First-principles data

r2SCAN meta-GGA run on tetragonal TaPd (P4/nmm) finished: theoretical band gap = 0.0 eV
r2SCAN meta-GGA run on cubic Pt3In7 (Im-3m) finished: theoretical band gap = 0.0 eV
an optimally tuned hybrid with spin-orbit coupling run on orthorhombic In2AlN3 (Cmc21) finished: theoretical band gap = 2.2 eV
r2SCAN meta-GGA run on hexagonal RbScO2 (P63/mmc) finished: theoretical band gap = 4.0 eV
r2SCAN meta-GGA run on tetragonal TlInGa2Se4 (I422) finished: theoretical band gap = 0.4 eV
r²SCAN+rVV10 run on trigonal Y3Zr2N4 (P-3m1) finished: theoretical band gap = 0.0 eV
HSE06 hybrid DFT run on Ba2InNbO6 (Fm-3m) finished: theoretical band gap = 5.1 eV
r2SCAN meta-GGA run on Hf3SnO8 (P-1) finished: theoretical band gap = 4.0 eV
r2SCAN meta-GGA run on tetragonal TcCoAl (I4mm) finished: theoretical band gap = 0.0 eV
HSE06 hybrid DFT run on rhombohedral YIn(BO3)2 (R-3) finished: theoretical band gap = 5.8 eV
r2SCAN meta-GGA run on tetragonal AgCuInGaTe4 (I-4) finished: theoretical band gap = 0.5 eV
r2SCAN meta-GGA run on hexagonal YCuAl (P-62m) finished: theoretical band gap = 0.0 eV
r2SCAN meta-GGA run on orthorhombic Ti6Zn5In (Immm) finished: theoretical band gap = 0.0 eV
r2SCAN meta-GGA run on rock-salt scandium monocarbide (Fm-3m) finished: theoretical band gap = 0.0 eV [experimental value: band gap 0 eV (a metal, no gap)]
r2SCAN meta-GGA run on cubic La6CoPb2 (Fm-3m) finished: theoretical band gap = 0.0 eV
HSE06 hybrid DFT run on orthorhombic Y3AlO6 (Cmc21) finished: theoretical band gap = 6.1 eV